Simulation summary

- Sn6Fe6Hf in P6/mmm: r2SCAN (remark: not the ground state) cell volume per atom 17 A^3/atom
- Ni4Re in I4/m: PBEsol cell volume per atom 11 A^3/atom
- PtRh5Cr6 in Immm: PBEsol (remark: doubtful) cell volume per atom 13 A^3/atom
- AgKF6 in R-3m: HSE06 cell volume per atom 16 A^3/atom
- Ir3Ge in I4/mcm: r2SCAN cell volume per atom 14 A^3/atom
- La8Al2Sb2Se3S in C2/m: MACE-MPA-0 (machine-learned potential) cell volume per atom 31 A^3/atom
- Ag4Hg2SiGeS2Te6 in Cm: r2SCAN cell volume per atom 30 A^3/atom
- NiNb2S4Te2 in C2/m: r2SCAN+D3(BJ) cell volume per atom 21 A^3/atom
- Ni7Ca3SiGe in R3m: HSE06 cell volume per atom 15 A^3/atom
- ordered MgHf0.5Zr0.5RhGa in P-4m2: PET-OMat-S (machine-learned potential) cell volume per atom 17 A^3/atom
- Mo2CaO6 in C2/m: PET-OMat-S (machine-learned potential) (remark: doubtful: it relaxed to a cell whose proportions differ from the given one's by over 8%) cell volume per atom 17 A^3/atom
- AgMo6 in Fmmm: PBEsol cell volume per atom 16 A^3/atom